Simulation summary

(100)-oriented In2AlNAs2 surface in Imm2, 7.7 Å film; SevenNet-0 (machine-learned potential); surface energy 0.29 J/m²
CoCu intermetallic in R-3m, (11-20) facet, 4.9 Å film; AM05 (remark: doubtful: it includes the strain energy of another functional's geometry); surface energy 2.67 J/m²
calcium oxide (CaO), (110) facet, 3.4 Å film; GGA-PBE; surface energy 1.15 J/m² [expt.: CaO (Fm-3m): mean surface energy = 1.31 J/m² (heat of solution)]
YFeNiSi2 (yttrium iron nickel silicide) in I-4m2, (100) facet, 5.8 Å film; GGA-PBEsol (remark: doubtful); surface energy 2.31 J/m²